Computed values

1. Sr2Ca2Be3(SO4)F12 (space group No. 1): r2SCAN+rVV10 E_form -3.57 eV atom⁻¹